DFT results

Task: estimate the HSE06+rVV10 on r²SCAN+rVV10 geometries result for one Sr atom on suspended graphene with a tetravacancy of one C and its three nearest neighbours, mono-H-terminated at all 6 rim atoms (remark: the same calculation in r2SCAN+rVV10 missed its lab check).
Answer: adsorption energy at the most stable site, relative to the isolated atom (positive = bound) 2.31 eV, transition-state energy relative to the isolated atom, for passage through the sheet -1.42 eV, most favourable site energy, adatom on the perfect sheet taken as zero -1.30 eV and energy of the penetration transition state referenced to the adatom on the pristine sheet -0.41 eV

Task: estimate the scalar-relativistic r²SCAN result for the isolated neutral K–Re diatomic system (most stable electronic state found, plus sign indicates excess positive charge on the Re side).
Answer: dipole at 1.3 Å internuclear separation 0.12 D, dipole at 1.4 Å internuclear separation -0.37 D, dipole at 1.5 Å internuclear separation -1.03 D, dipole at 1.6 Å internuclear separation -1.75 D, dipole at 1.8 Å internuclear separation -3.22 D and dipole at 2 Å internuclear separation -5.78 D